DFT results

Compound; Symmetry; System; Theory; Remark; Result; experimental value
Zr2In3Al3; P-4m2; Al_{In}^{×} defect (next to 4 Al, 4 In and 4 Zr), cell size N_atoms = 32; PBE; -; "mean outward shift of the defect site's first shell of neighbours -0.054 Å; largest shift of a host atom 0.072 Å"; -
Ta2NbC3; C2/m; W_{Nb} defect, 1-in-5 replacement; PBE; -; density of states within about 0.4 eV of the Fermi level 0.346 states/eV per atom; -
BaSrPt2As2; P-3m1; -; PBEsol; -; "lattice constant a 4.270 Å; lattice constant c 9.246 Å"; -
HfPtS2Se2; Pm; atomically thin sheet, 1L nanosheet; rev-vdW-DF2; doubtful; ionization energy 5.9 eV; -
ZrPtSe3Te; P3m1; V_{Se}^{×} defect (site 2 of 3), 24-atom host supercell, chemical potentials taken from the elemental phases; PBE+D3(BJ); -; formation energy 1.7 eV; -
WGeSi; I4mm; -; PBE; without LO-TO splitting; highest zone-center phonon frequency 360 cm-1; -
Hf2Au; I4/mmm; Nb_{Hf} defect, 5.56% Nb-doped; PBE; -; density of states within about 0.4 eV of the Fermi level 0.545 states/eV per atom; -
SnSiO4; Cmmm; (010) face, 12.9 Å thick layer; PBE0@PBE; -; ionization energy 9.0 eV; -
Ni; Fm-3m; (110) surface, 6.1 Å film; PBEsol; -; surface energy 2.7 J/m2; Ni (fcc, Fm-3m): mean surface energy = 2.27 J/m² (value for 0 K)
Al6PAs5; P3m1; V_{Al}^{×} defect (site 6 of 6), cell size N_atoms = 48; PBE; doubtful; net spin moment of the cell 1.004 μB; -
Ag6AlBi; Pmm2; -; r²SCAN; -; density of states within about 0.4 eV of the Fermi level 0.259 states/eV per atom; -
Hf5ZrN6; P2/m; V_{N}^{×} defect (site 4 of 4), cell size N_atoms = 24; PBEsol; -; "mean outward shift of the defect site's first shell of neighbours 0.038 Å; largest shift of a host atom 0.051 Å"; -